With r²SCAN with spin-orbit coupling, we obtain for orthorhombic CsS₃Ta (P2₁2₁2₁) an overall proportion of CBM spin polarization along one axis from r2SCAN of 91 % and a valley splitting at the valence band maximum (r2SCAN) of 0.000 meV.